Calculated properties

mBJ run on AgAlGeS4 (I-4) finished: calculated lowest direct band-gap energy E_dir = 3.079 eV
PET-OMAD-S (machine-learned potential) run on Mg2CuInSe4 (I-42m) (remark: without LO-TO splitting) finished: highest-frequency Γ mode without LO–TO splitting = 286 cm-1
r2SCAN run on Sn2PbSi (C2) (remark: without LO-TO splitting) finished: highest-frequency Γ mode without LO–TO splitting = 400 cm-1
r2SCAN run on CrSi (chromium monosilicide) (P2_13) finished: lowest zone-center optical phonon frequency (negative if imaginary) = 162.2 cm-1
r2SCAN run on ZnHfN2 (I4_1/amd) finished: atomic volume = 11 Å³ per atom
PBEsol run on InAl2P2As (I-4m2), -2.4% uniaxial deformation along [110] finished: lowest zone-center optical phonon frequency (negative if imaginary) = 75.80 cm-1, average lattice thermal conductivity at 300 K = 24.88 W m⁻¹ K⁻¹, in-plane (⊥ c) lattice thermal conductivity at 300 K = 28.35 W m⁻¹ K⁻¹, mean κ_lat of the monoisotopic crystal at T = 300 K = 24.94 W m⁻¹ K⁻¹
LDA run on SrAlSi2 (P-3m1) (remark: doubtful) finished: density of states within about 0.2 eV of the Fermi energy = 0.210 states/eV per atom
SevenNet-l3i5 (machine-learned potential) run on InGa3P2Sb2 (Pm), -4.5% strain along [100], no Poisson relaxation finished: strain energy = 16.56 meV per atom, uniaxial normal stress (compression negative) = -4.645 GPa